Formula	Case	Method	Remark	Result
gaseous Au(NH3)	name: amminegold	ωB97M-V//ωB97X-D3(BJ)	not checked against measurements	vertical ionization potential 6.82 eV; adiabatic IP 6.61 eV; vertical electron affinity 0.52 eV
gaseous WMe6	name: hexamethyltungsten	B2GP-PLYP-D3(BJ)//ωB97X-D3(BJ)	not checked against measurements	vertical ionization potential 8.63 eV; IP_ad (cation rearranges during geometry optimization) 6.04 eV; vertical electron affinity 0.98 eV; adiabatic electron affinity (EA_a) 1.49 eV; anion VDE 1.63 eV
gaseous GaMe(OMe)	name: methoxo(methyl)gallium	PBE0-D3(BJ)//ωB97X-D3(BJ)	not checked against measurements	vertical ionization potential 7.61 eV; adiabatic IP 6.60 eV; vertical electron affinity 0.93 eV; adiabatic electron affinity (EA_a) 1.35 eV; anion VDE 1.60 eV
gaseous Sn(allyl)Cl3	name: (allyl)trichlorotin	PBE0-D3(BJ)//ωB97X-D3(BJ)	not checked against measurements	vertical ionization potential 9.51 eV; IP_ad (cation rearranges during geometry optimization) 8.91 eV; vertical electron affinity 0.58 eV; adiabatic electron affinity (AEA) with the anion as a loose complex of fragments 2.06 eV
gaseous Cr(acac)3	name: tris(acetylacetonato)chromium	r2SCAN-D4//ωB97X-D3(BJ)	not checked against measurements	vertical ionization potential 7.01 eV; vertical electron affinity 0.63 eV
gaseous H2Se	name: hydrogen selenide	B2GP-PLYP-D3(BJ)//ωB97X-D3(BJ)	-	vertical ionization potential 9.72 eV
gaseous Ir(acac)2	name: bis(acetylacetonato)iridium	B2GP-PLYP-D3(BJ)//ωB97X-D3(BJ)	not checked against measurements	vertical ionization potential 7.09 eV; adiabatic IP 6.95 eV; vertical electron affinity 1.31 eV; adiabatic electron affinity (EA_a) 1.30 eV; anion VDE 1.40 eV
gaseous AsCl	name: arsenic monochloride	r2SCAN-D4//ωB97X-D3(BJ)	not checked against measurements	vertical ionization potential 9.14 eV; adiabatic IP 9.05 eV; vertical electron affinity 1.10 eV; adiabatic electron affinity (EA_a) 1.23 eV; anion VDE 1.34 eV
gaseous C2F5CH=CH2	name: 3,3,4,4,4-pentafluoro-1-butene	B2GP-PLYP-D3(BJ)//ωB97X-D3(BJ)	-	vertical ionization potential 11.31 eV; adiabatic IP 10.92 eV
gaseous MoF2Cl3	name: trichlorodifluoromolybdenum	PBE0-D3(BJ)//ωB97X-D3(BJ)	not checked against measurements	vertical ionization potential 9.76 eV; adiabatic IP 9.35 eV; vertical electron affinity 3.45 eV; adiabatic electron affinity (EA_a) 3.87 eV; anion VDE 4.20 eV
gaseous Ga(NEt2)	name: (diethylamido)gallium	r2SCAN-D4//ωB97X-D3(BJ)	this method's mean absolute error is over its lab check's limit	vertical ionization potential 7.63 eV
gaseous TeO	name: tellurium monoxide	ωB97M-V//ωB97X-D3(BJ)	not checked against measurements	vertical ionization potential 9.35 eV; adiabatic IP 9.33 eV; vertical electron affinity 1.63 eV; anion VDE 1.81 eV
gaseous FeF2(CO)4	name: tetracarbonyldifluoroiron	r2SCAN-D4//ωB97X-D3(BJ)	not checked against measurements; a ground state's spin is unsure	vertical ionization potential 9.32 eV; adiabatic IP 9.43 eV; vertical electron affinity 1.15 eV; electron affinity (adiabatic, anion rearranged) 2.62 eV
gaseous YF2	name: yttrium difluoride	PBE0-D3(BJ)//ωB97X-D3(BJ)	not checked against measurements	vertical ionization potential 6.62 eV; vertical electron affinity 1.08 eV; adiabatic electron affinity (EA_a) 1.09 eV; anion VDE 1.16 eV
gaseous FeH2	name: iron dihydride	ωB97M-V//ωB97X-D3(BJ)	not checked against measurements	vertical ionization potential 10.05 eV; IP_ad (cation rearranges during geometry optimization) 7.61 eV; vertical electron affinity 1.09 eV; adiabatic electron affinity (EA_a) 1.08 eV; anion VDE 1.10 eV
gaseous SF3Cl	name: chlorotrifluorosulfur	ωB97M-V//ωB97X-D3(BJ)	not checked against measurements	vertical ionization potential 12.13 eV; ionization energy (adiabatic, cation in loosely held pieces) 10.37 eV; vertical electron affinity 0.42 eV
gaseous WSF3	name: trifluorosulfidotungsten	CCSD(T)//ωB97X-D3(BJ)	not checked against measurements	vertical ionization potential 8.77 eV; adiabatic IP 7.96 eV; vertical electron affinity 1.51 eV; adiabatic electron affinity (EA_a) 2.41 eV; anion VDE 3.10 eV
gaseous Fe(O2CH)	name: (formato)iron	ωB97M-V//ωB97X-D3(BJ)	not checked against measurements; a ground state's spin is unsure	vertical ionization potential 7.51 eV; adiabatic IP 7.28 eV; vertical electron affinity 1.03 eV; adiabatic electron affinity (EA_a) 1.16 eV
gaseous CH2FCl	name: chlorofluoromethane	ωB97M-V//ωB97X-D3(BJ)	-	vertical ionization potential 11.71 eV; adiabatic IP 11.49 eV
gaseous SiFCl2	name: dichlorofluorosilyl radical	CCSD(T)//ωB97X-D3(BJ)	not checked against measurements	vertical ionization potential 9.51 eV; vertical electron affinity 1.81 eV; anion VDE 3.70 eV
gaseous SeHMe	name: hydrido(methyl)selenium	r2SCAN-D4//ωB97X-D3(BJ)	this method's mean absolute error is over its lab check's limit	vertical ionization potential 8.88 eV
gaseous InMe3(C2H4)	name: (ethylene)trimethylindium	PBE0-D3(BJ)//ωB97X-D3(BJ)	not checked against measurements	vertical ionization potential 8.49 eV; adiabatic IP 7.56 eV; adiabatic electron affinity (EA_a) 0.44 eV; anion VDE 1.71 eV
gaseous SnFI	name: fluoroiodotin	B2GP-PLYP-D3(BJ)//ωB97X-D3(BJ)	not checked against measurements	vertical ionization potential 9.56 eV; adiabatic IP 9.15 eV; adiabatic electron affinity (EA_a) 1.50 eV
gaseous toluene	-	PBE0-D3(BJ)//ωB97X-D3(BJ)	-	vertical ionization potential 8.78 eV; adiabatic IP 8.58 eV
gaseous CuClBr	name: bromochlorocopper	B2GP-PLYP-D3(BJ)//ωB97X-D3(BJ)	-	vertical ionization potential 9.82 eV
gaseous SiMe(NMe2)2	name: bis(dimethylamido)(methyl)silicon	B2GP-PLYP-D3(BJ)//ωB97X-D3(BJ)	not checked against measurements	vertical ionization potential 6.30 eV; adiabatic IP 5.04 eV; vertical electron affinity 0.10 eV; adiabatic electron affinity (EA_a) 0.84 eV; anion VDE 1.47 eV
gaseous LuF3	name: lutetium trifluoride	B2GP-PLYP-D3(BJ)//ωB97X-D3(BJ)	not checked against measurements	vertical ionization potential 13.67 eV; adiabatic IP 12.70 eV; vertical electron affinity 0.95 eV; adiabatic electron affinity (EA_a) 1.22 eV; anion VDE 1.41 eV
gaseous TiCpCl	name: chloro(cyclopentadienyl)titanium	ωB97M-V//ωB97X-D3(BJ)	not checked against measurements	vertical ionization potential 6.89 eV; adiabatic IP 6.80 eV; vertical electron affinity 0.38 eV
gaseous GeOF	name: fluorooxogermanium	r2SCAN-D4//ωB97X-D3(BJ)	not checked against measurements	vertical ionization potential 11.15 eV; adiabatic IP 10.39 eV; vertical electron affinity 2.93 eV; adiabatic electron affinity (EA_a) 3.14 eV; anion VDE 3.33 eV
gaseous AsH(vinyl)	name: hydrido(vinyl)arsenic	PBE0-D3(BJ)//ωB97X-D3(BJ)	not checked against measurements	vertical ionization potential 8.21 eV; adiabatic IP 8.18 eV; vertical electron affinity 1.12 eV; adiabatic electron affinity (EA_a) 1.21 eV; anion VDE 1.21 eV
gaseous SnH2(py)	name: dihydrido(pyridine)tin	CCSD(T)//ωB97X-D3(BJ)	not checked against measurements	vertical ionization potential 7.44 eV; adiabatic IP 6.89 eV; vertical electron affinity 0.19 eV; adiabatic electron affinity (EA_a) 0.62 eV; anion VDE 0.80 eV
gaseous Rh(OMe)	name: methoxorhodium	CCSD(T)//ωB97X-D3(BJ)	not checked against measurements	vertical ionization potential 7.97 eV; IP_ad (cation rearranges during geometry optimization) 6.94 eV; vertical electron affinity 1.03 eV